First-principles data

crystal  theory  TS Cu···P distance (bond cleavage) [Å]  rigid-slab imaginary frequency at the first-order saddle point, given as a positive number [cm-1]  total net Bader charge of the adsorbed species in the TS geometry [e]  zero-point vibrational energy correction to the forward reaction barrier [eV]
transfer of the P(CH₃)₃ ligand from adsorbed Cu(P(CH₃)₃) to the Cu(111) surface, giving Cu* and P(CH₃)₃*  rev-vdW-DF2  2.43  86  0.22  -0.03